Q: What does r²SCAN give for tetragonal SrMg2RhZn (#123)?
A: The modulus of the magnesium nuclear quadrupole coupling e²Qq/h is 16.2 MHz, the maximum magnesium nuclear quadrupole resonance (NQR) frequency is 4.85 MHz, the electric field gradient V_zz at Rh is -6.16 ×10²¹ V/m², the EFG asymmetry parameter η at the Rh site is 0.00, the electric field gradient V_zz at Zn is -11.5 ×10²¹ V/m² and the EFG asymmetry parameter η at the Zn site is 0.00.

Task: estimate the r²SCAN+U result for LiInUCl6 (P-31c).
Answer: modulus of the indium nuclear quadrupole coupling e²Qq/h 24.4 MHz, maximum indium nuclear quadrupole resonance (NQR) frequency 4.06 MHz, electric field gradient V_zz at Cl 3.61 ×10²¹ V/m², EFG asymmetry parameter η at the Cl site 0.97, modulus of the chlorine nuclear quadrupole coupling e²Qq/h 7.12 MHz and maximum chlorine nuclear quadrupole resonance (NQR) frequency 4.08 MHz

Task: estimate the r²SCAN result for Cu2Zn6Al (C2/m).
Answer: modulus of the aluminum nuclear quadrupole coupling e²Qq/h 20.0 MHz and maximum aluminum nuclear quadrupole resonance (NQR) frequency 5.99 MHz

Q: What does r²SCAN+rVV10 give for monoclinic Na2SbBr5 (#5)?
A: The modulus of the antimony nuclear quadrupole coupling e²Qq/h is 27.7 MHz and the maximum antimony nuclear quadrupole resonance (NQR) frequency is 8.29 MHz.

Task: estimate the r²SCAN result for trigonal BaZn2P2 (#164).
Answer: modulus of the zinc nuclear quadrupole coupling e²Qq/h 2.30 MHz, maximum zinc nuclear quadrupole resonance (NQR) frequency 0.691 MHz, electric field gradient V_zz at P -1.49 ×10²¹ V/m² and EFG asymmetry parameter η at the P site 0.00

Q: What does r²SCAN give for orthorhombic PaTeClO6 (#74)?
A: The modulus of the chlorine nuclear quadrupole coupling e²Qq/h is 121 MHz and the maximum chlorine nuclear quadrupole resonance (NQR) frequency is 60.6 MHz.

Q: What does r²SCAN give for RbZr2(AsO4)3 (R-3c)?
A: The modulus of the zirconium nuclear quadrupole coupling e²Qq/h is 7.48 MHz, the maximum zirconium nuclear quadrupole resonance (NQR) frequency is 2.25 MHz, the electric field gradient V_zz at As is -0.84 ×10²¹ V/m², the EFG asymmetry parameter η at the As site is 0.16, the modulus of the arsenic nuclear quadrupole coupling e²Qq/h is 6.34 MHz and the maximum arsenic nuclear quadrupole resonance (NQR) frequency is 3.18 MHz.

Task: estimate the r²SCAN+rVV10 result for tetragonal C10H6CaN4O4 (#141).
Answer: modulus of the oxygen nuclear quadrupole coupling e²Qq/h 8.24 MHz, maximum oxygen nuclear quadrupole resonance (NQR) frequency 2.40 MHz, electric field gradient V_zz at N -9.14 ×10²¹ V/m², EFG asymmetry parameter η at the N site 0.32, modulus of the nitrogen nuclear quadrupole coupling e²Qq/h 4.52 MHz and maximum nitrogen nuclear quadrupole resonance (NQR) frequency 3.75 MHz